{"formula": "pyrite-type PtSb2", "case": "gallium substitutional on platinum (Ga_Pt), 1 in 8", "xc": "DFT (PBEsol)", "substitutional energy [eV]": 2.13}
{"formula": "CaZn2Sb2", "sg": "P-3m1", "case": "S substituting for Sb, 1 in 12", "xc": "vdW-DF-cx", "remark": "doubtful: it includes the strain energy of another functional's geometry", "substitutional energy [eV]": -0.97}
{"formula": "Hf2CuZnSi4", "sg": "P-4m2", "case": "Ga substituting for Zn, 1 in 4", "xc": "DFT (PBEsol)", "substitutional energy [eV]": 0.29}
{"formula": "CuTi2S4", "sg": "I4_1/amd", "case": "platinum substitutional on titanium (Pt_Ti), 1 in 8", "xc": "DFT (PBE)", "remark": "doubtful: it includes the strain energy of another functional's geometry", "substitutional energy [eV]": 3.30}
{"formula": "ordered Ga0.75Al0.25As0.75Sb0.25", "sg": "Amm2", "case": "lead substitutional on aluminum (Pb_Al), 1 in 4", "xc": "PET-MAD-S 1.6 (machine-learned potential)", "substitutional energy [eV]": 1.69}
{"formula": "MgYAg", "sg": "P31m", "case": "Zr substituting for Y, 1 in 9", "xc": "AM05", "remark": "doubtful: it includes the strain energy of another functional's geometry", "substitutional energy [eV]": 0.96}
{"formula": "sudburyite (PdSb)", "sg": "P63/mmc", "case": "Bi substituting for Sb, 1 in 16", "xc": "PET-OMAD-S (machine-learned potential)", "substitutional energy [eV]": 0.22}
{"formula": "W3MoS8", "sg": "P-6m2", "case": "V substituting for Mo, 1 in 4", "xc": "r2SCAN+D3(BJ)-ATM", "remark": "doubtful: it includes the strain energy of another functional's geometry", "substitutional energy [eV]": 0.00}
{"formula": "LiCl", "sg": "P3m1", "case": "bromine substitutional on chlorine (Br_Cl), 1 in 18", "xc": "vdW-DF-cx", "remark": "doubtful: it includes the strain energy of another functional's geometry", "substitutional energy [eV]": 0.45}
{"formula": "Pb3Hf3N8", "sg": "Imm2", "case": "oxygen substitutional on nitrogen (O_N) (site 4 of 4), 1 in 16", "xc": "MACE-MPA-0 (machine-learned potential)", "substitutional energy [eV]": -3.52}
{"formula": "MoPb2", "sg": "P3_112", "case": "indium substitutional on lead (In_Pb), 1 in 18", "xc": "PET-OMat-S (machine-learned potential)", "substitutional energy [eV]": -0.74}
{"formula": "In2Al3P4As", "sg": "R3m", "case": "Sn substituting for In (next to 4 P), 1 in 8", "xc": "MACE-MPA-0 (machine-learned potential)", "substitutional energy [eV]": 0.60}
{"formula": "TiMo3Se3Te5", "sg": "P3m1", "case": "As substituting for Se (site 3 of 3), 1 in 9", "xc": "rev-vdW-DF2", "substitutional energy [eV]": 1.15}
{"formula": "BN", "case": "Se substituting for N in a sheet, 1 in 16", "xc": "SevenNet-0+D3(BJ) (machine-learned potential)", "substitutional energy [eV]": 3.92}
{"formula": "MgSnO3", "sg": "R3m", "case": "aluminum substitutional on tin (Al_Sn), under +2% of biaxial strain in the (0001) plane (on the ordered crystal's own axes), 1 in 7", "xc": "DFT-LDA", "remark": "doubtful: it includes the strain energy of another functional's geometry", "substitutional energy [eV]": -1.28}
{"formula": "ordered In1.5Ga0.5O3", "sg": "R3", "case": "zinc substitutional on indium (Zn_In) (site 3 of 3), 1 in 12", "xc": "PET-OMat-S (machine-learned potential)", "substitutional energy [eV]": 1.57}
{"formula": "ordered Mg0.5Zn0.5O", "sg": "P4/mmm", "case": "indium substitutional on zinc (In_Zn), under +3% of biaxial strain in the (001) plane, 1 in 8", "xc": "MACE-MPA-0+D3(BJ) (machine-learned potential)", "substitutional energy [eV]": 0.99}
{"formula": "YRu2Si2", "sg": "I4/mmm", "case": "calcium substitutional on yttrium (Ca_Y), 1 in 5", "xc": "DFT (PBEsol)", "substitutional energy [eV]": 1.13}
{"formula": "Si4GeC3", "sg": "P-43m", "case": "tin substitutional on silicon (Sn_Si), 1 in 16", "xc": "rSCAN", "remark": "doubtful: it includes the strain energy of another functional's geometry", "substitutional energy [eV]": 1.57}
{"formula": "ordered Ga0.5Al0.5As0.5Sb0.5", "sg": "Pmm2", "case": "tellurium substitutional on antimony (Te_Sb), under -3% of biaxial strain in the (001) plane ({001} on the underlying tetragonal axes), 1 in 8", "xc": "DFT-LDA", "remark": "doubtful: it includes the strain energy of another functional's geometry", "substitutional energy [eV]": 0.20}
{"formula": "ordered In0.5Ga0.5S0.5Se0.5", "sg": "R3m", "case": "zinc substitutional on indium (Zn_In), 1 in 7", "xc": "PBE+D3(BJ)", "substitutional energy [eV]": 0.52}
{"formula": "ordered Na0.5Li0.5TaO3", "sg": "R3", "case": "tungsten substitutional on tantalum (W_Ta) (site 2 of 2), 1 in 8", "xc": "DFT (PBE)", "remark": "doubtful: it includes the strain energy of another functional's geometry", "substitutional energy [eV]": 3.28}
{"formula": "NiAl", "sg": "R-3m", "case": "gold substitutional on nickel (Au_Ni), under +1.6% of biaxial strain in the (0001) plane ({111} on the underlying cubic axes), 1 in 16", "xc": "SevenNet-l3i5 (machine-learned potential)", "substitutional energy [eV]": 0.48}
{"formula": "ordered Mg0.25Zn0.75O", "sg": "Amm2", "case": "aluminum substitutional on zinc (Al_Zn) (site 2 of 2), 1 in 12", "xc": "DFT (PBE)", "substitutional energy [eV]": -2.75}